First-principles data

Compound	System	Method	Remark	Magnetisation integrated within the Ga(OH) group's atomic spheres at t = 82.23 fs [μ_B]	Magnetisation integrated within the Ga(OH) group's atomic spheres at t = 100.23 fs [μ_B]	Magnetisation integrated within the Ga(OH) group's atomic spheres at t = 121.23 fs [μ_B]	Magnetisation integrated within the Ga(OH) group's atomic spheres at t = 143.43 fs [μ_B]	Magnetisation integrated within the Ga(OH) group's atomic spheres at t = 172.35 fs [μ_B]	Magnetisation integrated within the Ga(OH) group's atomic spheres at t = 205.35 fs [μ_B]
rearranged form of amorphous InGaZnO4 with OH	recoil ejection of Ga(OH) from the surface, single trajectory, recoil energy 16.61 eV, whole Ga(OH) group kicked along the outward surface normal, 3 Ga–O bonds to the surface, group's Ga atom 2.48 Å below the topmost atom, 1.16 nm² cell, 0 K	r2SCAN molecular dynamics	may be off, as the trajectory didn't conserve energy well; a learned potential made the glass	0.00	0.00	0.00	0.00	0.00	0.00